DFT results

cubic Sr3SnTe4 (Pm-3m); PBEsol (remark: doubtful: the cell and its end members may not have kept one structure); energy of mixing from SnTe and SrTe in the Fm-3m structure: 31.29 meV/atom